Simulation summary

| Formula | Symmetry | Case | experiment | Method | Result |
|---|---|---|---|---|---|
| GeSiO₄ | P2 | lattice fixed to that of SnSiO₄ | - | r²SCAN | computed smallest direct gap 4.370 eV |
| PbGe₄Se₃Te₂ | R3m | - | - | PBEsol | hole mass (harmonic mean over directions) 0.120 m_e |
| RuCo₂NiSi₈ | Cm | - | - | PBEsol | volume 13.2 Å³/atom |
| TaNbN2 | Imm2 | Imm2 order with 58% unlike pairs | - | PBE | energy of formation -1.17 eV/atom |
| PbHfO₂S | P4/mmm | under 12 GPa | - | HSE06 | computed band gap 1.71 eV |
| Pb6S5Se | C2/m | +1.5% biaxial strain in the (001) plane | - | PBEsol | energy relative to the unstrained cell 3.493 meV/atom; mean in-plane stress, positive in tension 1.414 GPa |
| SnGe2SiO8 | Imm2 | at 12 GPa | - | MACE-MPA-0 (machine-learned potential) | volume 9.5 Å³/atom |
| Zr₄TaC₅ | I4/mmm | +1.6% [100] uniaxial strain | - | PBEsol | volume 12.5 Å³/atom |
| Y₂Ga₂AlInN₆ | P1 | (001) in-plane biaxial strain of -0.8% | - | PBE | lattice constant a 6.001 Å; lattice constant b 7.986 Å; lattice constant c 8.091 Å; density 5.394 g/cm³; mean distance to the nearest neighbour 2.005 Å; shortest distance from Ga to its first shell of neighbours 1.933 Å |
| Li2CdSnS4 | Pmn21 | +1.2% biaxial strain in the (001) plane | - | PBEsol | lowest optical phonon at the zone centre (negative if imaginary) 42.08 cm⁻¹; mean electronic relative permittivity 5.123; long-wavelength refractive index (mean over directions) 2.263 |
| 15R-SiC | - | - | SiC (3C, F-43m): smallest direct gap 6.0 eV (298 K) | PBEsol | computed smallest direct gap 3.149 eV |
| ScLaAl₂O₆ | P3̄m1 | - | - | MACE-MPA-0 (machine-learned potential) | lowest optical phonon at the zone centre (negative if imaginary) 106.0 cm⁻¹ |